One CO molecule in densified a-SiO2 (lowest-energy solute site in one amorphous cell, centred 2.42 Å from the nearest atom of the solute-free host, minimum solute–host separation r(C–O) = 2.60 Å) was studied in r²SCAN on r²SCAN+rVV10 geometries (remark: not checked against measurements; the glass is a bond-switching model), where its solution energy (from the free gas, negative if bound) equals 0.52 eV.
An O atom (neighbours Ga at 1.86 Å (which has 4 O), In at 2.08 Å (5 O), Zn at 2.24 Å (6 O), In at 2.30 Å (4 O); 3.53 Å from the defect) at an O vacancy holding one H (charge -1; as H on metal; the missing O was bonded to 2 In, 1 Ga and 1 Zn; nearest metals In at 1.9 Å, Ga at 1.9 Å, Zn at 2.0 Å, In at 2.7 Å and Ga at 3.6 Å) in melt-quenched amorphous InGaZnO4 (quench rate 270 K/ps) was studied in HSE06 ΔSCF on r²SCAN geometries (remark: not checked against measurements; a learned potential made the glass; it may ionize in a larger cell; metals trap two of the electrons, and in HSE06 such forms are almost never as stable as charge +1; without the cell's charged background, about 0.2 eV higher per unit of positive charge), where its core-level O 1s binding-energy shift (relative to its element's mean in the defect-free film) equals 0.03 eV.
CH3C(C)CH3/Ru(10-11) was studied in optB88-vdW//rev-vdW-DF2 (remark: the same calculation in rev-vdW-DF2 missed its lab check), where its formation energy (against CH4(g) and H2(g)) equals 2.14 eV.
An aluminum atom occupying a hafnium lattice site in monoclinic hafnia (charge -1, C1 symmetry, atom: the defect's Al, with 6 O as neighbours) was studied in PBEsol at r²SCAN's lattice, where its single-atom (Einstein) wavenumber (stiffest axis, with all other atoms held) equals 386 cm-1.
a free-standing (110) slab of monoclinic (P21/c) ZrO2 with 8 cation layers (with 3 adsorbed H2O per face in a 39 Å² surface unit cell) was studied in one-shot HSE06 on r²SCAN+rVV10 orbitals and geometries (remark: this method missed its lab check; sensitive to the arrangement of H; the k-mesh can miss a band edge), where its ionisation energy (from the bulk band edge, mean of both faces) equals 6.96 eV.